Ge(111), with one H on each top Ge atom, etch step (*Ge)3GeF + HF(g) + H2O(g) → (*Ge)2GeF2 + *GeH + H2O(g) (HF breaking the Ge-Ge back bond, with H2O as the proton's relay), 1.25 nm² cell by r2SCAN+rVV10 (remark: its k-points omit Γ, so the gap may be too wide) -> position of the slab's highest filled level prior to reaction, with the vacuum level set to zero -4.99 eV, E_LUMO (slab, before reaction, vs. vacuum) -3.50 eV, highest occupied energy level of the slab relative to vacuum after the reaction step and removal of any gaseous product -5.20 eV
bare amorphous Al2O3, full inhibitor layer of (dimethylamino)trimethylsilane (bound by SiMe3(NMe2) → SiC4H12N* + CH3*), 1.11 nm² cell, 0.9 molecules per nm² by r2SCAN+rVV10 (remark: one more molecule would fit; one patch of a glass that a learned potential made) -> highest occupied state of the slab referenced to the vacuum level -5.12 eV, conduction band minimum of the slab relative to vacuum -0.87 eV
fluorinated bixbyite Y2O3(111) surface with 3.1 bridging F/nm², etch step HF(g) → F (on 3 Y) + H (on 1 O) (HF splitting its H-F bond, starting over Y and O), supercell cross-section 1.94 nm² by r2SCAN+rVV10 -> position of the slab's highest filled level prior to reaction, with the vacuum level set to zero -6.08 eV, E_LUMO (slab, before reaction, vs. vacuum) -1.84 eV, shift in the cell's outward dipole moment in the adsorbed-product state, referenced to the surface before the step -0.03 e Å
amorphous Si3N4 with 4.3 NH2 and 4.3 NH per nm², full inhibitor layer of pinacolborane (bound by HBpin + H* → BC6H12O2* + H2), 1.16 nm² cell, 1.7 molecules per nm² by r2SCAN+rVV10 (remark: one patch of a glass that a learned potential made; the slab has a lower form) -> highest occupied state of the slab referenced to the vacuum level -4.24 eV, conduction band minimum of the slab relative to vacuum -0.55 eV
Si(111) with top-site H termination (one H per top Si atom) and 0.9 Br per nm² substituted for H, 1.15 nm^2 surface supercell by r2SCAN+rVV10 (remark: this method missed its lab check on level shifts) -> E_VBM − E_vac of the slab -5.12 eV, conduction band minimum of the slab relative to vacuum -3.83 eV
methylated a-SiO2 slab modeling SiOCH, bearing 2.8 Si-CH3 groups and 1.4 OH groups per nm², full inhibitor layer of trimethoxy(phenyl)silane (bound by SiPh(OMe)3 + H* → SiC8H11O2* + CH4O), inhibitor coverage 0.7 nm⁻² (molecules), 1.45 nm² cell by r2SCAN+rVV10 (remark: another form might fill its gaps; one patch of a glass that a learned potential made; the slab may have a lower form; this layer may not form) -> highest occupied state of the slab referenced to the vacuum level -6.40 eV, conduction band minimum of the slab relative to vacuum -1.31 eV
pristine InP(110), reaction Sb (adatom) + P (top layer) → Sb (top layer) + P (adatom) (incorporation of an adatom), slab area 1.47 nm² per cell by r2SCAN+rVV10 (remark: its k-points omit Γ, so the gap may be too wide) -> highest occupied level of the slab (with Sb as an adatom, relative to vacuum) -5.31 eV, lowest unoccupied level of the slab (with Sb as an adatom, relative to vacuum) -4.41 eV
Cu2O(100) with 5.6 bridging OH per nm² (a model of copper's native oxide), inhibitor layer of (dimethylamino)trimethylsilane (bound by SiMe3(NMe2) + H* → SiC3H9* + C2H7N), 1.43 nm² cell, 0.7 molecules per nm² by r2SCAN+rVV10 -> highest occupied state of the slab referenced to the vacuum level -4.04 eV, conduction band minimum of the slab relative to vacuum -2.88 eV
amorphous HfO2 with 6.7 OH/nm², inhibitor layer of phenylphosphonic acid (bound by PhPO3H2 + OH* → PC6H5O3* + H* + H2O), inhibitor coverage 0.8 nm⁻² (molecules), 1.19 nm² cell by r2SCAN+rVV10 (remark: one patch of a glass that a learned potential made; the first product reacted further) -> highest occupied state of the slab referenced to the vacuum level -6.35 eV, conduction band minimum of the slab relative to vacuum -1.93 eV
hydroxylated anatase TiO2(001) at 4.7 terminal OH per 100 Å² after adsorbing 0.8 HCl per 100 Å², 1.28 nm^2 surface supercell by r2SCAN+rVV10 (remark: a rebuilt layer, which a real surface needn't reach) -> E_VBM − E_vac of the slab -7.60 eV, conduction band minimum of the slab relative to vacuum -4.90 eV
amorphous InGaZnO4 with a surface OH density of 6.9 nm⁻², reaction O-H* + SiHCl3 → O-SiHCl2* + HCl (first ligand exchange), slab area 1.16 nm² per cell by r2SCAN+rVV10 (remark: one patch of a glass that a learned potential made) -> ε_HOMO of the starting slab relative to the vacuum level -5.86 eV, pre-reaction slab LUMO (vs. vacuum) -3.99 eV, change in the supercell dipole moment along the outward surface normal from the pre-reaction surface to the TS -0.40 e Å
bare MgO(100) slab, etch step CH3Cl(g) → CH3 (on 1 O) + Cl (on 1 Mg) (CH3Cl breaking its C-Cl bond), supercell cross-section 1.41 nm² by r2SCAN+rVV10 -> position of the slab's highest filled level prior to reaction, with the vacuum level set to zero -5.46 eV, E_LUMO (slab, before reaction, vs. vacuum) -1.39 eV, Δμ_z per cell (TS − initial surface, z pointing out of the surface) -1.68 e Å
otherwise clean AlN(11-20), reaction OH* → O* + H* (decomposition of an adsorbed fragment; the group's H moves to a surface N atom that is three or more bonds from its site, and its O atom bonds to a surface Al atom that is two bonds from its site) at two bonded surface atoms (Al-OH and N-H), slab area 1.07 nm² per cell by r2SCAN+rVV10 (remark: its k-points omit Γ, so the gap may be too wide) -> ε_HOMO of the starting slab relative to the vacuum level -5.90 eV, pre-reaction slab LUMO (vs. vacuum) -2.46 eV
MgF2(110), 1.58 nm² cell by r2SCAN+rVV10 -> E_VBM − E_vac of the slab -9.19 eV, conduction band minimum of the slab relative to vacuum -2.39 eV
fluorinated bixbyite In2O3(111) surface with 3.4 bridging F/nm², etch step *InF2 + *O + HF(g) + HF(g) → *InF2-F + *O-H + HF(g) (HF splitting its H-F bond over InF2 and O, with a second HF as the proton's relay), supercell cross-section 1.78 nm² by r2SCAN+rVV10 -> position of the slab's highest filled level prior to reaction, with the vacuum level set to zero -7.26 eV, E_LUMO (slab, before reaction, vs. vacuum) -5.52 eV, highest occupied energy level of the slab relative to vacuum after the reaction step and removal of any gaseous product -7.45 eV, position of the slab's lowest empty electronic level after the step and loss of any gaseous product (vacuum level set to zero) -5.70 eV
hydroxylated monoclinic ZrO2(-111), with 4.5 bridging OH per nm², after replacing 4.5 OH per nm² by F, 1.33 nm² cell by r2SCAN+rVV10 -> E_VBM − E_vac of the slab -7.38 eV, conduction band minimum of the slab relative to vacuum -2.97 eV